With GGA-PBEsol, we obtain for HgAg2GeS3Te (space group No. 8) an E_f of -0.2 eV per atom.
Calculations on B5P3AsSb (space group R3m) with GGA-PBEsol yield a V/N of 13 Å³ per atom.